Simulation summary

r2SCAN+rVV10 run on Ir(111) on Si2N2O(110) (sinoite structure) (remark: this method failed its lab check) finished: work of separation = 2.07 J/m², work of adhesion (at most twice the metal's surface energy) = 2.07 J/m², contact angle = 107 degrees
r2SCAN+rVV10 run on Pd(111) bonded to CaWO4(112) (remark: this method failed a lab check: a work of adhesion's change between two substrates) finished: work of separation = 0.75 J/m², work of adhesion (at most twice the metal's surface energy) = 0.75 J/m², contact angle = 127 degrees
r²SCAN run on TaB on diamond(110) finished: interface energy = 4.58 J/m²
r2SCAN+rVV10 run on film of orthorhombic Co2Si(001) on cubic Rh(111) finished: work of separation = 4.64 J/m², shortest distance across = 2.35 Å, contact potential = -0.50 eV
r2SCAN+rVV10 run on film of monoclinic Hf2Te(001) on rhombohedral Sb2Te3(0001) (remark: this method failed a lab check: work of separation) finished: work of separation = 0.63 J/m²
HSE run on O as an interstitial at the interface of NiSi0.5Ge0.5(10-1) on Si0.5Ge0.5(111), 1.88×10¹⁴ per cm² (remark: another sort of site lies lower; an idealized interface; the same calculation in r2SCAN failed its lab check) finished: electron barrier = 0.47 eV, hole barrier = 0.45 eV
r²SCAN run on Te in place of As at the interface of Al0.5Ga0.5As on GaAs(001), 1.56×10¹⁴ per cm² finished: segregation energy (from the interior of GaAs) = 0.01 eV, segregation energy (from the interior of Al0.5Ga0.5As) = 0.00 eV, partition energy (inside Al0.5Ga0.5As less inside GaAs) = 0.01 eV
r2SCAN+rVV10 run on C2/m CuAl(001) on Pm-3m PrMg(100) finished: work of separation = 2.70 J/m², shortest distance across = 2.74 Å, contact potential = 1.93 eV
r2SCAN+rVV10 with HSE06 band edges run on orthorhombic SrZrO3(001)/tetragonal InGaP2(100) [zincblende (110)] heterojunction finished: valence offset (film less substrate) = -2.88 eV, conduction offset (film less substrate) = 0.64 eV
r2SCAN with hybrid band edges run on GaN–Al2Ti2O7 interface (remark: a learned potential made the glass) finished: hole barrier = 1.243 eV
r2SCAN+rVV10 run on film of tetragonal SrBr2(110) on rhombohedral RbSmSe2(0001) finished: work of separation = 0.53 J/m², shortest distance across = 3.03 Å, interface dipole = 2.59 eV
r2SCAN+rVV10 run on film of orthorhombic CaZrO3(010) on cubic VN(100) (remark: it rests on a soft mode; this method missed its lab check) finished: static permittivity of the film along the normal = 47.3